Calculated properties

| formula | case | method | remark | result |
|---|---|---|---|---|
| wurtzite Al0.67Sc0.33N co-doped with Zn (8.33% of cation sites) and Si (8.33% of cation sites) | stress-free, one quasi-random Al24Sc16Si4Zn4N48 cell, lowest unconstrained path found for polarization reversal in 48 formula units | PBEsol | not checked against measurements | ferroelectric switching barrier 58.7 meV per formula unit |
| cation-codoped polar orthorhombic ZrO2 containing Mg (3.12% of cation sites) and W (3.12% of cation sites) | stress-free, one quasi-random Zr30MgWO64 cell, lowest unconstrained path found for polarization reversal in 32 formula units | r²SCAN | not checked against measurements | ferroelectric switching barrier 19.6 meV per formula unit |
| wurtzite ZnO co-doped with Li (8.33% of cation sites) and Al (8.33% of cation sites) | stress-free, one quasi-random Zn40Li4Al4O48 cell, lowest unconstrained path found for polarization reversal in 48 formula units | PBEsol | not checked against measurements | ferroelectric switching barrier 44.0 meV per formula unit |
| polar Pca2₁ phase of Hf0.5Zr0.5O2 with 6.25 cat.% Sr and compensating vacancies on 3.12% of O sites | (111) film at 0% biaxial strain, one quasi-random Hf15Zr15Sr2O62 cell, uniform polarization reversal with the polar and spacer layers swapping roles | r²SCAN+rVV10 | not checked against measurements | ferroelectric switching barrier 59.5 meV per formula unit; relative energy of the reversed state (initial state = 0, dopants not redistributed) 55.3 meV per formula unit; P_s = ΔP/2 along the c axis 43.4 μC cm⁻²; P_s along the film normal 25.2 μC cm⁻² |
| polar orthorhombic (Pca21) HfO2 with Ca on 3.12% of the cation sites and Mo on 3.12% of the cation sites | stress-free, one quasi-random Hf30CaMoO64 cell, uniform polarization reversal with the polar and spacer layers swapping roles | r²SCAN | not checked against measurements; another path to the same state is lower | ferroelectric switching barrier 48.5 meV per formula unit |
| S-for-anion substituted Pca21 HfO2, 6.25% of the anion sites | stress-free, Hf32O60S4 cell, uniform polarization reversal through the tetragonal structure | HSE06 on r²SCAN+rVV10 geometries | not checked against measurements; the tetragonal structure is distorted | ferroelectric switching barrier 100.4 meV per formula unit |
| polar orthorhombic (Pca21) HfO2 with Sr on 6.25% of the cation sites and Nb on 12.5% of the cation sites | stress-free, one quasi-random Hf26Nb4Sr2O64 cell, lowest unconstrained path found for polarization reversal in 32 formula units | PBEsol | not checked against measurements | ferroelectric switching barrier 28.2 meV per formula unit |
| wurtzite-type Al0.75Sc0.25N containing Si at 6.25% of cation sites and charge-balancing cation vacancies at 2.08% of cation sites | (0001) film at -2% biaxial strain, one quasi-random Al32Sc12Si3N48 cell, lowest unconstrained path found for polarization reversal in 48 formula units | LDA | not checked against measurements | ferroelectric switching barrier 74.1 meV per formula unit |
| wurtzite-type Zn0.67Mg0.33O containing 4.17 at.% substitutional selenium on an anion basis | stress-free, one quasi-random Zn32Mg16O46Se2 cell, uniform polarization reversal through the layered hexagonal structure | r²SCAN+rVV10 | not checked against measurements | ferroelectric switching barrier 77.5 meV per formula unit; relative energy of the reversed state (initial state = 0, dopants not redistributed) 8.6 meV per formula unit; P_s = ΔP/2 along the c axis 79.7 μC cm⁻² |
| polar orthorhombic (Pca21) HfO2 with Sc on 6.25% of the cation sites and compensating vacancies on 1.56% of the O sites | (001) film at +1% biaxial strain, one quasi-random Hf30Sc2O63 cell, uniform polarization reversal through the tetragonal structure | LDA | not checked against measurements; the tetragonal structure is distorted | ferroelectric switching barrier 66.3 meV per formula unit; relative energy of the reversed state (initial state = 0, dopants not redistributed) 5.3 meV per formula unit; P_s = ΔP/2 along the c axis 50.3 μC cm⁻² |
| polar orthorhombic (Pca21) HfO2 with La on 6.25% of the cation sites and compensating vacancies on 1.56% of the O sites | (001) film at -3% biaxial strain, one quasi-random Hf30La2O63 cell, uniform polarization reversal with oxygen crossing the cation planes, through Pbcm | HSE06 on r²SCAN+rVV10 geometries | not checked against measurements | ferroelectric switching barrier 130.9 meV per formula unit |
| polar orthorhombic (Pca21) HfO2 with Ce on 12.5% of the cation sites | (001) film at -2% biaxial strain, one quasi-random Hf28Ce4O64 cell, uniform polarization reversal through the tetragonal structure | HSE06 on r²SCAN+rVV10 geometries | not checked against measurements | ferroelectric switching barrier 53.8 meV per formula unit |
| wurtzite-type ZnO containing 4.17 at.% substitutional selenium on an anion basis | stress-free, Zn48O46Se2 cell, lowest unconstrained path found for polarization reversal in 48 formula units | HSE06 on r²SCAN+rVV10 geometries | not checked against measurements | ferroelectric switching barrier 50.5 meV per formula unit |
| polar Pca2₁ phase of ZrO2 with 6.25 cat.% Ba and compensating vacancies on 3.12% of O sites | (111) film at -2% biaxial strain, one quasi-random Zr30Ba2O62 cell, lowest unconstrained path found for polarization reversal in 32 formula units | LDA | not checked against measurements; the path passes a structure below both polar states | ferroelectric switching barrier 19.1 meV per formula unit |
| polar o-phase (Pca21) HfO2 containing uncompensated O vacancies at a site concentration of 3.12% | (001) film at -2% biaxial strain, Hf32O62 cell, lowest unconstrained path found for polarization reversal in 32 formula units | r²SCAN | not checked against measurements; a path that begins at a vacancy wasn't tried | ferroelectric switching barrier 34.7 meV per formula unit |
| cation-codoped polar orthorhombic Hf0.5Zr0.5O2 containing Y (6.25% of cation sites) and Ta (6.25% of cation sites) | (001) film at +2% biaxial strain, one quasi-random Hf14Zr14Y2Ta2O64 cell, lowest unconstrained path found for polarization reversal in 32 formula units | HSE06 on r²SCAN+rVV10 geometries | not checked against measurements; the path passes a structure below both polar states; its saddle is one of uniform reversal | ferroelectric switching barrier 1.0 meV per formula unit |
| polar Pca2₁ phase of ZrO2 with 6.25 cat.% Er and compensating vacancies on 1.56% of O sites | (111) film at -2% biaxial strain, one quasi-random Zr30Er2O63 cell, uniform polarization reversal through the tetragonal structure | r²SCAN | not checked against measurements | ferroelectric switching barrier 27.3 meV per formula unit; relative energy of the reversed state (initial state = 0, dopants not redistributed) 13.6 meV per formula unit; P_s = ΔP/2 along the c axis 49.2 μC cm⁻² |
| polar Pca2₁ phase of HfO2 with 6.25 cat.% Y and compensating vacancies on 1.56% of O sites | (111) film at -2% biaxial strain, one quasi-random Hf30Y2O63 cell, uniform polarization reversal with the polar and spacer layers swapping roles | PBEsol | not checked against measurements | ferroelectric switching barrier 55.8 meV per formula unit; relative energy of the reversed state (initial state = 0, dopants not redistributed) 18.7 meV per formula unit; P_s = ΔP/2 along the c axis 53.5 μC cm⁻² |
| polar Pca2₁ phase of ZrO2 with 6.25 cat.% In and compensating vacancies on 1.56% of O sites | (111) film at +2% biaxial strain, one quasi-random Zr30In2O63 cell, uniform polarization reversal with the polar and spacer layers swapping roles | LDA | not checked against measurements | ferroelectric switching barrier 24.4 meV per formula unit; relative energy of the reversed state (initial state = 0, dopants not redistributed) 8.2 meV per formula unit; P_s = ΔP/2 along the c axis 47.2 μC cm⁻² |
| La,H-codoped polar orthorhombic HfO2 (Pca2₁) with La on 6.25% of cation sites and H on 3.12% of anion sites | stress-free, one quasi-random Hf30La2O62H2 cell, uniform polarization reversal with the polar and spacer layers swapping roles | HSE06 on r²SCAN+rVV10 geometries | not checked against measurements; may be too low, as this method's own top may lie elsewhere | ferroelectric switching barrier 53.2 meV per formula unit |
| Se-for-anion substituted Pca21 HfO2, 1.56% of the anion sites | stress-free, Hf32O63Se cell, uniform polarization reversal with oxygen crossing the cation planes, through Pbcm | r²SCAN+rVV10 | not checked against measurements | ferroelectric switching barrier 142.4 meV per formula unit; relative energy of the reversed state (initial state = 0, dopants not redistributed) 0.1 meV per formula unit; P_s = ΔP/2 along the c axis 64.9 μC cm⁻² |
| wurtzite-type Zn0.67Mg0.33O containing Si at 4.17% of cation sites and charge-balancing cation vacancies at 4.17% of cation sites | stress-free, one quasi-random Zn28Mg16Si2O48 cell, uniform polarization reversal through the layered hexagonal structure | LDA | not checked against measurements | ferroelectric switching barrier 36.4 meV per formula unit; relative energy of the reversed state (initial state = 0, dopants not redistributed) -4.3 meV per formula unit; P_s = ΔP/2 along the c axis 82.5 μC cm⁻² |
| wurtzite GaN with Mg on 16.7% of the cation sites and Hf on 16.7% of the cation sites | (0001) film at -2% biaxial strain, one quasi-random Ga32Mg8Hf8N48 cell, lowest unconstrained path found for polarization reversal in 48 formula units | LDA | not checked against measurements | ferroelectric switching barrier 87.8 meV per formula unit |
| wurtzite AlN co-doped with Ga (12.5% of cation sites) and Gd (12.5% of cation sites) | stress-free, one quasi-random Al36Ga6Gd6N48 cell, uniform polarization reversal through the layered hexagonal structure | LDA | not checked against measurements | ferroelectric switching barrier 226.5 meV per formula unit; relative energy of the reversed state (initial state = 0, dopants not redistributed) -1.1 meV per formula unit |